DFT results

Q: What does LDA on r2SCAN+rVV10 geometries give for a zero-bias (short-circuit) capacitor with Rh(110) contacts on both faces of a P42/nmc HfO2(100) layer (8 cation planes, same lattice as the polar phase, pseudocubic indices, fourfold axis parallel to the film plane along the polar phase's long axis, fcc Rh electrodes strained onto the film, abrupt monodomain) (remark: not checked against measurements)?
A: The energy relative to the same capacitor with the film in the polar phase is 83 meV per formula unit and the interfacial and field component of the energy relative to the capacitor with a polar film is 0.02 J/m².